hydroxyl-covered monoclinic HfO2(-111) with OH densities of 2.3 nm⁻² (terminal) and 2.3 nm⁻² (bridging), F atom (bonded to N; one of 3 alike) of intact adsorbed NF3, areal coverage of 0.76 per square nanometer by PBEsol ΔSCF on r2SCAN+rVV10 geometries (remark: its lab check passed, but had no case like this; at best metastable, as a reacted form is lower; less sure, as electrons probably drifted into a level that the hole pulls down) → F 1s XPS binding energy referred to the vacuum level of the surface before adsorption and calibrated to a single measured peak 693.49 eV